Simulation summary

ZnO, (N(O)–Cu(Zn)) defect complex, charge state 0, Cs symmetry
functional: PBEsol at r2SCAN's lattice
N–Cu bond length at the defect: 1.838 Å